First-principles data

hybrid DFT (HSE06) gives Ti3W (Cmcm) a density of electronic states g(E) within roughly 0.4 eV on either side of the Fermi level of 1.018 states/eV per atom.

PET-OMat-S (machine-learned potential) gives Pd_Si in Fe2 Si1 (P-3m1, No. 164) (site fraction 1/12) a substitution energy E_sub of 2.48 eV.

N12 gives neutral Vac_Sb (next to 8 Ti and 2 V) in Sb5 Ti10 V1 (C2, No. 5) (simulation box of 32 atoms) (remark: doubtful: the average over energy may be far from the value at the Fermi level itself, and can even change the other way) a density of electronic states g(E) within roughly 0.4 eV on either side of the Fermi level of 1.165 states/eV per atom.

TASK predicts that the Cd1 Sb2 Sr2 (100) surface (Cmc2₁, No. 36) (9.5 Å thick film) has an IP of 3.68 eV.